DFT results

| compound | method | remark | segregation energy relative to the same defect in bulk WSi2 (negative = favourable) [eV] |
|---|---|---|---|
| diffusion of the interstitial H along the (114)[1-10] symmetric tilt grain boundary in C11b WSi2 | PBEsol | not checked against measurements | -1.04 |